Task: estimate the HISS result for the Re_Si defect in β-silicon nitride (P6_3/m) (net spin 1 μB at charge 0 and 0 μB at charge -1) (remark: this method missed its lab check).
Answer: transition level above valence band (0/-1) 3.97 eV and transition level below conduction band (0/-1) 2.65 eV

Task: estimate the HSE06 result for an Se atom at an interstitial site inside a suspended 2H-MoSe2 monolayer (remark: the same atoms are lower as another defect; such values missed their lab check).
Answer: transition level above valence band (+2/+1) -0.09 eV, transition level below conduction band (+2/+1) 2.06 eV, transition level relative to the vacuum level (+2/+1) -5.81 eV, transition level above valence band (+1/0) 0.62 eV, transition level below conduction band (+1/0) 1.35 eV and transition level relative to the vacuum level (+1/0) -5.10 eV

Q: What does dielectric-dependent range-separated hybrid r2SCAN give for Bi adsorbed on free-standing monolayer 1T-PtS2 (remark: such values missed their lab check)?
A: The transition level above valence band (+2/+1) is -0.01 eV, the transition level below conduction band (+2/+1) is 3.17 eV, the transition level relative to the vacuum level (+2/+1) is -7.28 eV, the transition level above valence band (0/-1) is 2.10 eV, the transition level below conduction band (0/-1) is 1.06 eV and the transition level relative to the vacuum level (0/-1) is -5.17 eV.

Q: What does HSEsol give for the (N_O–N_O) defect complex in wurtzite zinc(II) oxide (in its lowest form at each charge) (remark: the pair may not be bound; its two charges lie on unlike sites or axes; not checked against measurements)?
A: The transition level above valence band (-1/-2) is 2.28 eV, the pressure coefficient of the transition level's height above the valence band (-1/-2) is 9 meV/GPa and the pressure coefficient of the transition level's depth below the conduction band (-1/-2) is 6 meV/GPa.

Task: estimate the r2SCAN with HSE06 band edges result for the Nb_Ge defect in diamond-cubic germanium (remark: an unsure finite-size correction; spin-orbit coupling matters here, and is left out; less sure for a partly filled d or f shell; this method missed its lab check).
Answer: transition level above valence band (+1/0) 0.19 eV and transition level below conduction band (+1/0) 0.57 eV

Task: estimate the HISS result for the S_O defect in baddeleyite-type hafnium dioxide (on the O site with 3 Hf neighbours at a mean 2.08 Å, net spin 0 μB at charge +6 and 1 μB at charge +5, in a metastable form at charge +6) (remark: it has rearranged away from the named sites; the same atoms are lower as another defect; one charge is never the lowest (negative U); an unsure charge correction; this method missed its lab check).
Answer: transition level above valence band (+6/+5) 1.65 eV and transition level below conduction band (+6/+5) 4.92 eV

Task: estimate the r2SCAN+rVV10 with HSE06 band edges result for the Zr_B defect in h-boron nitride (P6_3/mmc) (remark: less sure for a partly filled d or f shell; the host's gap may be too narrow; this method missed its lab check).
Answer: transition level above valence band (+1/0) 3.67 eV, transition level below conduction band (+1/0) 1.85 eV, transition level above valence band (0/-1) 4.49 eV and transition level below conduction band (0/-1) 1.02 eV

Task: estimate the HSE06 result for the Ti_i defect in tetragonal rutile stannic oxide (remark: a lower state may be missing; less sure for a partly filled d or f shell; the host's gap may be too narrow; this method missed its lab check).
Answer: transition level above valence band (+4/+3) 1.93 eV and transition level below conduction band (+4/+3) 0.93 eV

Task: estimate the HSE06 result for the C_Si defect in α-quartz silicon dioxide (in its lowest form at each charge) (remark: not checked against measurements).
Answer: transition level above valence band (+1/0) 0.96 eV, pressure coefficient of the transition level's height above the valence band (+1/0) -126 meV/GPa and pressure coefficient of the transition level's depth below the conduction band (+1/0) 231 meV/GPa

Task: estimate the G0W0@r2SCAN + r2SCAN relaxation energies result for the Ir_Si defect in 3C-silicon carbide (F-43m) (remark: spin-orbit coupling matters here, and is left out; less sure for a partly filled d or f shell; a charge may not be stable; not converged with the cell's size; not checked against measurements).
Answer: transition level above valence band (+2/+1) -0.18 eV

Q: What does HSE06 give for Mg on Zr's site in HfZrO4 (Cmmm) (remark: the host's gap may be too narrow)?
A: The transition level above valence band (+2/+1) is 0.39 eV and the transition level below conduction band (+2/+1) is 4.93 eV.

Task: estimate the HSEsol result for interstitial F in bixbyite In2O3 (Ia-3) (in its lowest form at each charge) (remark: the same atoms are lower as another defect; not checked against measurements).
Answer: transition level above valence band (+1/0) 0.20 eV, pressure coefficient of the transition level's height above the valence band (+1/0) -6 meV/GPa and pressure coefficient of the transition level's depth below the conduction band (+1/0) 40 meV/GPa

Task: estimate the HSE06 result for the Cr_Ba defect in rhombohedral barium titanium oxide (remark: less sure for a partly filled d or f shell; the host's gap is unsure; this method missed its lab check).
Answer: transition level above valence band (+3/+1) 1.46 eV, transition level below conduction band (+3/+1) 2.83 eV, transition level above valence band (+1/0) 2.71 eV and transition level below conduction band (+1/0) 1.58 eV

Q: What does dielectric-dependent range-separated hybrid r2SCAN give for interstitial Ni inside the layer in free-standing monolayer 2H-WSe2 (remark: the same atoms are lower as another defect; such values missed their lab check)?
A: The transition level above valence band (0/-1) is 2.31 eV, the transition level below conduction band (0/-1) is 0.27 eV and the transition level relative to the vacuum level (0/-1) is -3.46 eV.

Task: estimate the r2SCAN+rVV10 result for a neighbouring pair of S vacancies, one in the top and one in the bottom S sublayer, in free-standing monolayer 1T-HfS2 (remark: a shallow level, mostly set by the cell's size; depends on the cell's size; such values missed their lab check).
Answer: transition level above valence band (+2/+1) 1.06 eV, transition level below conduction band (+2/+1) 0.57 eV, transition level relative to the vacuum level (+2/+1) -5.65 eV, transition level above valence band (+1/0) 1.40 eV, transition level below conduction band (+1/0) 0.23 eV and transition level relative to the vacuum level (+1/0) -5.31 eV

Task: estimate the dielectric-dependent range-separated hybrid r2SCAN result for tungsten ad-atom on a single freestanding sheet of 2H-phase MoTe2 (remark: the same atoms are lower as another defect; such values missed their lab check).
Answer: transition level above valence band (+1/0) 0.60 eV, transition level below conduction band (+1/0) 1.30 eV and transition level relative to the vacuum level (+1/0) -4.80 eV

Q: What does DD-r2SCAN give for the Y_Al defect in corundum (aluminium oxide) (in its lowest form at each charge) (remark: not checked against measurements)?
A: The transition level above valence band (+1/0) is 1.38 eV, the pressure coefficient of the transition level's height above the valence band (+1/0) is -9 meV/GPa and the pressure coefficient of the transition level's depth below the conduction band (+1/0) is 59 meV/GPa.

Task: estimate the HSE06 result for the (V_In–Sn_In) defect complex in IGZO (InGaZnO4) (P2/m) (with its cations ordered, in its lowest form at each charge) (remark: not checked against measurements).
Answer: transition level above valence band (-1/-2) 1.27 eV, pressure coefficient of the transition level's height above the valence band (-1/-2) -6 meV/GPa and pressure coefficient of the transition level's depth below the conduction band (-1/-2) 29 meV/GPa

Task: estimate the HSE06 result for free-standing InSe monolayer with an In adatom (remark: a shallow level, mostly set by the cell's size; depends on the cell's size; such values missed their lab check).
Answer: transition level above valence band (+1/0) 1.90 eV, transition level below conduction band (+1/0) 0.37 eV and transition level relative to the vacuum level (+1/0) -4.54 eV

Task: estimate the HSE06 result for the Ru_C defect in cubic diamond (carbon) (net spin 0 μB at charge 0 and 1 μB at charge -1).
Answer: transition level above valence band (0/-1) 4.91 eV and transition level below conduction band (0/-1) 0.39 eV

Q: What does r²SCAN give for an interstitial metal atom, Cu, in a-SiN:H with hydrogen concentration of 20 at.% (mean over cells' lowest sites) (remark: not checked against measurements; the glass is a bond-switching model; the guest binds to a flaw of the glass in some cells; inside a band)?
A: The transition level above valence band (+2/+1) is -0.07 eV.

Task: estimate the HISS result for the Co_Zr defect in m-zirconium oxide (net spin 4 μB at charge -1 and 3 μB at charge -2) (remark: this method missed its lab check).
Answer: transition level above valence band (-1/-2) 2.32 eV and transition level below conduction band (-1/-2) 3.81 eV

Q: What does DD-RSH-CAM + a hydrogenic model with r2SCAN's band mass give for Si on In's site in In3AlAs4 (P-43m) (an ordered alloy) (remark: spin-orbit coupling matters here, and is left out; this method missed its lab check)?
A: The transition level above valence band (+1/0) is 1.15 eV and the transition level below conduction band (+1/0) is 0.00 eV.

Task: estimate the PBEsol on r2SCAN geometries result for an extra Mo atom in hydrogenated amorphous silicon carbide (SiC:H) with 42% H (mean over cells' lowest sites) (remark: not checked against measurements; the glass is a bond-switching model).
Answer: transition level above valence band (+1/0) 0.47 eV